DFT results

Ca₄Ni₃Bi₈ intermetallic (P-4m2, tetragonal), neutral missing Bi atom (VBi) (site 1 of 4), 30-atom cell, μi = μi(pure element) by LDA (remark: doubtful: it includes the strain energy of another functional's geometry) → energy of formation 1.11 eV
ordered Sn₀.₅Ge₀.₅Te (C2, monoclinic), neutral missing Ge atom (VGe) (site 2 of 3), 36-atom cell, μi = μi(pure element) by r2SCAN (remark: doubtful) → energy of formation 0.04 eV
Nb₂MoRu intermetallic (P4/mmm, tetragonal), neutral missing Mo atom (VMo), 32-atom cell, μi = μi(pure element) by r2SCAN → energy of formation 2.31 eV
MnAl₅ intermetallic (P-62m, hexagonal), neutral missing Mn atom (VMn), 36-atom supercell, Mn-rich conditions by r2SCAN (remark: doubtful: the cells may be in different spin or electronic states, so their differences needn't come from the stated change) → energy of formation 1.68 eV
MgZrGa₂ intermetallic (P4/mmm, tetragonal), neutral N at an interstitial site (Nᵢ), 32-atom cell, μi = μi(pure element) by r2SCAN+SOC → energy of formation -0.32 eV
Sr₂Pd₃InSn₄ intermetallic (P-4m2, tetragonal), neutral missing Pd atom (VPd) (8-fold site), 30-atom cell, μi = μi(pure element) by r2SCAN → energy of formation 1.21 eV
Zr₂Pd₉Cu intermetallic (P4/mmm, tetragonal), neutral missing Pd atom (VPd) (site 4 of 4), 24-atom cell, μi = μi(pure element) by HSE06 (remark: doubtful: it includes the strain energy of another functional's geometry) → energy of formation 1.88 eV
Ba2SrPd4Sn3 (P-4m2), neutral Sn vacancy (5-fold site), 30-atom cell, from the pure elements by r2SCAN+D3(BJ)-ATM (remark: doubtful: it includes the strain energy of another functional's geometry) → energy of formation 2.58 eV
Ga₆As₅Sb (P3m1, trigonal), neutral O at an interstitial site (Oᵢ), 36-atom cell, μi = μi(pure element) by r2SCAN+D4 (remark: doubtful: it includes the strain energy of another functional's geometry) → energy of formation -1.38 eV
Ca₃LaZn₈ intermetallic (P3, trigonal), neutral missing Ca atom (VCa) (next to 3 Ca, 1 La and 12 Zn), 36-atom cell, μi = μi(pure element) by r2SCAN+SOC (remark: doubtful: it includes the strain energy of another functional's geometry) → energy of formation 1.18 eV
PbRuTeO₆ (P312, trigonal), neutral Li at an interstitial site (Liᵢ), 27-atom cell, μi = μi(pure element) by PBEsol → energy of formation -2.37 eV
TiFe₄In intermetallic (F-43m, cubic), neutral Ti-on-In antisite defect (TiIn), 24-atom cell, μi = μi(pure element) by PBEsol (remark: doubtful) → energy of formation -0.84 eV
ordered GaAs₀.₈₇₅Sb₀.₁₂₅ (Pm, monoclinic), neutral missing As atom (VAs) (site 4 of 7), 32-atom cell, μi = μi(pure element) by r2SCAN+D3(BJ) (remark: doubtful: it includes the strain energy of another functional's geometry) → energy of formation 3.62 eV
lanthanum indium chloride (La₄InCl₅) (C2/m, monoclinic), neutral missing Cl atom (VCl) (site 2 of 3), 30-atom cell, μi = μi(pure element) by TM (remark: doubtful: it includes the strain energy of another functional's geometry) → energy of formation 4.48 eV
platinum palladium silicide (PtPdSi) (Cm, monoclinic), neutral missing Pt atom (VPt) (4-fold site), 27-atom cell, μi = μi(pure element) by r2SCAN (remark: doubtful: it includes the strain energy of another functional's geometry) → energy of formation 1.02 eV
Sr₂PdAg intermetallic (P2₁/m, monoclinic), neutral O at an interstitial site (Oᵢ), 32-atom cell, μi = μi(pure element) by SevenNet-0 (machine-learned potential) → energy of formation -3.60 eV
CaIrSn intermetallic (P31m, trigonal), neutral missing Ir atom (VIr) (next to 6 Ca and 3 Sn), 27-atom cell, μi = μi(pure element) by rev-vdW-DF2 (remark: doubtful: it includes the strain energy of another functional's geometry) → energy of formation 0.23 eV
ordered GaP₀.₆As₀.₄ (Imm2, orthorhombic), neutral missing Ga atom (VGa) (next to 3 As and 1 P), 50-atom cell, μi = μi(pure element) by r2SCAN (remark: doubtful) → energy of formation 3.93 eV
Ni₃In₂Bi intermetallic (P-6m2, hexagonal), neutral Ni-on-Bi antisite defect (NiBi), 36-atom cell, μi = μi(pure element) by MACE-MPA-0 (machine-learned potential) → energy of formation 0.57 eV
ZrPt5As (P4/mmm), neutral Pt interstitial, 28-atom cell, from the pure elements by r2SCAN+rVV10 (remark: doubtful: it includes the strain energy of another functional's geometry) → energy of formation 2.30 eV
CrNi₁₄Cu intermetallic (P4/mmm, tetragonal), neutral missing Ni atom (VNi) (site 1 of 5), 32-atom cell, μi = μi(pure element) by PBEsol → energy of formation 1.60 eV
Ag4CuAl3 (P2/m), neutral Al vacancy (next to 8 Ag and 4 Al), 32-atom cell, from the pure elements by HSE06 (remark: doubtful: it includes the strain energy of another functional's geometry) → energy of formation 0.40 eV
TiNi₉Zn₂ intermetallic (P4/mmm, tetragonal), neutral missing Ni atom (VNi) (site 3 of 4), 48-atom cell, μi = μi(pure element) by SevenNet-0 (machine-learned potential) → energy of formation 1.07 eV
BaO2F (R3m), neutral F vacancy, 32-atom cell, from the pure elements by PBEsol → energy of formation 2.09 eV
rhodium bismuth sulfide (RhBiS₂) (R-3m, rhombohedral), neutral Rh-on-Bi antisite defect (RhBi), 28-atom cell, μi = μi(pure element) by HSE06 (remark: doubtful: it includes the strain energy of another functional's geometry) → energy of formation -0.37 eV
Ge₃Sb₂SeTe₅ (Cm, monoclinic), neutral Ge-on-Te antisite defect (GeTe) (site 1 of 5), 33-atom cell, μi = μi(pure element) by MACE-MPA-0 (machine-learned potential) (remark: doubtful: it includes the strain energy of another functional's geometry) → energy of formation 0.86 eV
Gd5Sb3 (P63/mcm), neutral Sb interstitial, 32-atom cell, Gd-rich by PBEsol → energy of formation 1.11 eV
LaAg₆Al₆ intermetallic (C2/m, monoclinic), neutral Al-on-Ag antisite defect (AlAg) (site 1 of 3), 26-atom cell, μi = μi(pure element) by PBEsol → energy of formation 0.05 eV
layered perovskite Rb₂NiF₄, neutral missing Rb atom (VRb), 28-atom cell, μi = μi(pure element) by N12 (remark: doubtful: it includes the strain energy of another functional's geometry) → energy of formation 4.27 eV
LaSc5Rh4 (P4/mmm), neutral Rh vacancy (site 1 of 2), 40-atom cell, from the pure elements by PET-OMat-S (machine-learned potential) → energy of formation 2.36 eV
chromium aluminum phosphide (Cr₆AlP) (Pm-3, cubic), neutral missing P atom (VP), 32-atom cell, μi = μi(pure element) by PBEsol → energy of formation 4.71 eV
ScNi4As2 (P42/mnm), neutral Ni vacancy, 28-atom cell, from the pure elements by MACE-MPA-0 (machine-learned potential) → energy of formation 0.70 eV